Simulation summary

With DFT (LDA), we obtain for MoReS4 (space group #187) a density of states N(E) averaged over approximately EF ± 0.2 eV of 0.557 states/eV per atom.
Calculations on 4H-SiC (+0.5% (0001) biaxial strain) with DFT-PBEsol yield a total (electronic + ionic) dielectric constant of 10.6. Measurements on unstrained SiC (4H, P63mc) find a static permittivity of 9.66 (300 K).
With DFT-PBE, we obtain for Pd3Fe (space group #221) (with the lattice vectors of Ni3Fe) a density of states N(E) averaged over approximately EF ± 0.2 eV of 0.928 states/eV per atom, an average Fermi velocity of 3.139 10⁵ m/s, a degree of spin polarisation around EF of -52.23 % and a largest atomic spin magnetic moment of 2.813 μB. When unstrained Pd3Fe (phase not stated) is measured, the ordered moment is 3 μB (for Fe).
With DFT-PBEsol, we obtain for rock-salt ZnO (space group Fm-3m) (+1.6% biaxial strain in the (001) plane) a total (electronic + ionic) dielectric constant of 33.3. In the lab, unstrained ZnO (P63mc) shows a static permittivity of 8.75.
With DFT-PBEsol, we obtain for Au2In3Sb (space group R3m) a density of states N(E) averaged over approximately EF ± 0.2 eV of 0.373 states/eV per atom.
Calculations on Mo2Ru3Co (space group #8) (uniaxial [010] strain of +0.8%) with DFT-PBE yield an a-axis length of 9.785 Å, a b-axis length of 2.766 Å, a unit-cell parameter c of 6.387 Å, a density of 10.98 g/cm3, an average nearest-neighbour interatomic distance of 2.629 Å and a min. Co–1NN distance of 2.615 Å.
Calculations on RuPt2NiSi4 (space group #6) with MACE-MPA-0 (machine-learned potential) yield a modulus of rigidity (Hill average) of 80.26 GPa, a polycrystalline Young's modulus (Hill) of 211.0 GPa, a νH of 0.314, a polycrystalline longitudinal sound velocity of 5.531 km s⁻¹, an aggregate shear-wave velocity VS of 2.878 km s⁻¹ and a Debye temperature from elastic constants of 396.1 K.
With DFT-PBEsol, we obtain for W2Rh3Co3 (space group #38) (uniaxial [001] strain of +2%) a net magnetic moment μ of 0.18 Bohr magnetons per atom.